Calculated properties

Ag3AuInY [R3m]
functional: GGA-PBE
remark: doubtful: it includes the strain energy of another functional's geometry
alloy formation enthalpy from the F-43m parent compounds YAg4In and YAu4In: -22.52 meV/atom